Simulation summary

Task: estimate the DFT (LDA) result for Ga7Al [P-6m2].
Answer: density of states within about 0.2 eV of the Fermi level 0.385 states/eV per atom

Q: What does OFR2 give for NbSi [Cmcm]?
A: The density of states within about 0.2 eV of the Fermi level is 0.547 states/eV per atom and the mean Fermi velocity is 5.116 10⁵ m/s.

Task: estimate the DFT (LDA) result for Sb4AlNAs4 [I-4] (+0.5% uniaxial strain along [110]).
Answer: density of states within about 0.2 eV of the Fermi level 0.149 states/eV per atom

Task: estimate the HISS result for Sc₄Au₃Tl [R-3m] (P = 3 GPa).
Answer: density of states within about 0.2 eV of the Fermi level 0.450 states/eV per atom